HSE06 ΔSCF on r2SCAN+rVV10 geometries gives a C atom (in C2H4O; bonded to 3 H and C) of reacted MeCHO (turned into C2H6NO (with NH2 from the slab, on Si)) on amorphous Si2N2O with 1.7 NH2, 3.4 OH and 3.4 NH per nm² (coverage 0.85 per nm²) (remark: its lab check passed, but had no case like this; one small patch, and a learned potential made the glass; the surface is metastable, as it has a lower form; other products may be lower) a C 1s core-level binding energy (CLBE, from the surface's pre-adsorption vacuum level, aligned to one measured peak) of 290.16 eV.
ωB97M-V/C-PCM//B3LYP-D4 predicts that the cleavage of the Ge–Si bond by HF in water for the Ge(SiH3)3-SiH3 cluster model of SiGe (3 more waters included explicitly, 1 mol dm⁻³ etchant, proceeds directly with no adduct) (remark: this method missed its lab check; the change with temperature is unreliable; ωB97M-V's barriers for Ge and SiGe are far above those from measured etch rates) has a log10 of the Eyring rate constant per bond (s⁻¹) at 80 °C and 1 M etchant of -20.6.
HSE06 ΔSCF predicts that an O atom (bonded to 1 H at 1.05 Å and 2 Si at 1.72 to 1.73 Å; bonded to the added H; 4.2 Å into the amorphous SiO2 from the interface) at interstitial H (charge +1; 4.8 Å into the amorphous SiO2 from the interface) in a stack of SiO2 on Si0.5Ge0.5(001) strained to Si (remark: atoms' shifts narrowly missed their lab check; one small model of the interface; the alloy is an ordered stand-in) has an O 1s binding energy shift with respect to the same atom without the defect of 3.15 eV.
r2SCAN+rVV10//rev-vdW-DF2 gives the HfSi(210) surface reaction CH4* → CH3* + H* (Si-terminated slab, cell edges b < c < a) (remark: the same calculation in rev-vdW-DF2 missed its lab check) an energy barrier for the surface reaction from the adsorbed initial state of 1.16 eV and an apparent activation energy relative to the gas-phase reactant of 0.80 eV.
r2SCAN-D4//ωB97X-D3(BJ) predicts that gas-phase dissociative attachment (e + SiCl2(OH) → OH⁻ + SiCl2) (remark: not checked against measurements) has a 0 K thermochemical threshold energy of 2.13 eV.
rev-vdW-DF2 gives the (111) surface plane of zirconium silicide (ZrSi2) (Cmcm, #63) (outer planes as cut: Si/Si2/Si/Zr at depths of 0.0/0.8/1.6/1.7 Å, axes: 3.7 × 14.8 × 3.7 Å) (remark: not checked against measurements) a work function of 4.92 eV. Experimentally, ZrSi2 (Cmcm) has a work function of 3.8 eV (298 K).
r2SCAN meta-GGA gives an O atom (bonded to 1 In and 3 Ga at 1.87 to 2.60 Å) in amorphous In-Ga-Zn-O (In:Ga:Zn = 1:2:1) (pristine, quenched model 2) (remark: such values missed their lab check; a learned potential made the glass) a ¹⁷O quadrupole coupling C_Q (eQV_zz/h) of 5.10 MHz and a ηQ of 0.04.
PBEsol on HSE06 geometries gives a C dangling bond (backed by three Si) with added F (charge -2; 0.1 Å into the 4H-SiC from the interface at the C face (000-1) of 4H-SiC; nearest its centre are C at 0.7 Å, F at 0.7 Å and Si at 2.2 Å) in a stack of SiO2/4H-SiC (polar faces, model 3) (remark: atoms' shifts narrowly missed their lab check; one small model of the interface) an initial-state ΔBE(C 1s) due to the defect (single atom, lower ΔBE of 2 site types 3.6 Å from defect center) of -1.02 eV, a defect-induced C 1s core-level binding energy shift (initial-state approximation, single atom at 3.6 Å from the defect centre, higher-valued of 2 groups there) of -0.61 eV and a change in initial-state C 1s binding energy caused by the defect at one atom 3.7 Å from its centre of -0.63 eV.
HSE06 + one-dimensional multiphonon theory gives N on O's site in monoclinic HfO2 (P21/c) (on the O site with 4 Hf neighbours at a mean 2.20 Å, net spin 1 μB at charge 0 and 0 μB at charge -1, in a metastable form at charge 0) (remark: one charge is never the lowest (negative U); the host also self-traps holes; from an extrapolated curve; other routes probably dominate; depends on where the coupling is taken; such values missed their lab check badly, and real capture can be far faster) a direct MPE hole capture cross section at 300 K (initial charge -1) of 1.8e-15 cm², a direct MPE hole capture cross section at 150 K (initial charge -1) of 3e-15 cm², a direct MPE hole capture cross section at 450 K (initial charge -1) of 1.4e-15 cm², a hole trapping coefficient at 300 K via direct multiphonon emission, trap charge state -1 prior to capture of 1.2e-08 cm³/s and an apparent activation energy Eσ for hole capture at charge -1, from the cross-section near 300 K of -0.02 eV.
r2SCAN meta-GGA predicts that a Hf dopant on a Si site (HfSi) in titanium silicide (TiSi2) (Fddd, #70) has a net Bader charge of hafnium of 0.98 e, a magnetic moment on the Hf atom of 0.0 Bohr magnetons, a relaxation volume ΔV_rel of 11.6 Å³, a d_min(Hf-Si) of 2.67 Å and a d_min(Hf-Ti) of 2.68 Å.
scalar-relativistic r2SCAN predicts that an isolated pair of neutral Te and Tl atoms (lowest electronic state found, spin-unrestricted) has a net number of unpaired electrons at 0.4 Å of 3, a net number of unpaired electrons at 0.45 Å of 3, a net number of unpaired electrons at 0.5 Å of 3, a net number of unpaired electrons at 0.6 Å of 5, a net number of unpaired electrons at 0.7 Å of 3 and a net number of unpaired electrons at 0.8 Å of 3.
r2SCAN+rVV10 predicts that the reaction O-Hf(NEtMe)3* + O3 → O-Hf(NEtMe)2(NMeCHMe-OOOH)* (oxidant's insertion; following O-H* + Hf(NEtMe)4 → O-Hf(NEtMe)3* + HNEtMe; the grafted Hf is bonded to one O and one OH of the surface) on hydroxylated α-cristobalite SiO2(101) with 4.9 single silanols per nm² (1.63 nm² simulation cell) (remark: not checked against measurements) has an E(product) − E(separated reactants) of -2.38 eV.
PBEsol + Boltzmann transport with a constant mean free path predicts that Au2PbP2 (Cmcm) (r2SCAN structure, axes a < c < b) (remark: the same calculation in r2SCAN missed its lab check) has a Hall carrier density at 295 K from the absolute value of the average Hall coefficient of 4.88 ×10²² cm⁻³ and a μH/λ at 295 K (mean free path λ in nm) of 0.802 cm²/(V s).
ωB97M-V//PBE0-D3(BJ) predicts that the gas-phase reaction Sn(NMe2)2 → Sn(NMe2) + NMe2 (remark: not checked against measurements) has a bond dissociation enthalpy at 298 K of 247.1 kJ mol⁻¹, a reaction Gibbs free energy at 298 K and 1 bar of 193 kJ mol⁻¹, a reaction Gibbs free energy at 500 K and 1 bar of 155 kJ mol⁻¹ and a reaction Gibbs free energy at 700 K and 1 bar of 118 kJ mol⁻¹.
B3LYP-D4/C-PCM predicts that the third intermediate in the aqueous cleavage of the Si-N bond of Si(NH2)(OH)2-NHSiH3 (a cluster model of silicon nitride) by water (helped by H3PO4) (3 further explicit waters, etchant at 1 mol/L, associative path; at this point: adduct) has a silicon–nitrogen separation along the bond to the leaving group of 1.984 Å.
ωB97M-V/C-PCM//B3LYP-D4 with no outer waters predicts that the aqueous equilibrium [Co(H2O)6]²⁺ + CH4N2S ⇌ [Co(CH4N2S)(H2O)5]²⁺ + H2O (ligand, in any protonation state: thiourea) (remark: the same calculation in ωB97M-V/SMD missed its lab check) has a base-10 logarithm of the binding constant K at 25 °C of -0.3.